TlPbCuAs2S5 (space group P-1), element: S, site: S2 by BSE on r2SCAN → BSE depth of the lowest-energy S K-edge XAS peak below the CBM 0.1 eV, linear dichroism at the S 1s absorption edge 0.55 Mb
Y3CuSiS7 (space group P63), element: S, site: S3 by BSE on r2SCAN → BSE depth of the lowest-energy S K-edge XAS peak below the CBM -1.8 eV, linear dichroism at the S 1s absorption edge 0.04 Mb
orthorhombic Ga3LaCaS7 (space group Cmm2), element: S by BSE on r2SCAN → BSE depth of the lowest-energy S K-edge XAS peak below the CBM -0.9 eV, linear dichroism at the S 1s absorption edge 0.21 Mb
orthorhombic GaCdAsS (space group Pca21), element: S by BSE on r2SCAN → BSE depth of the lowest-energy S K-edge XAS peak below the CBM -1.4 eV, linear dichroism at the S 1s absorption edge 0.07 Mb
orthorhombic ScSbS3 (space group Pnma), element: S by BSE on r2SCAN → BSE depth of the lowest-energy S K-edge XAS peak below the CBM -0.3 eV, linear dichroism at the S 1s absorption edge 0.36 Mb
monoclinic La5O2NS4 (space group P21/m), element: S by BSE on r2SCAN → BSE depth of the lowest-energy S K-edge XAS peak below the CBM -2.0 eV, linear dichroism at the S 1s absorption edge 0.07 Mb
orthorhombic MgCu2SiSe2S2 (space group Pmn21), element: S by BSE on r2SCAN → BSE depth of the lowest-energy S K-edge XAS peak below the CBM -0.8 eV, linear dichroism at the S 1s absorption edge 0.15 Mb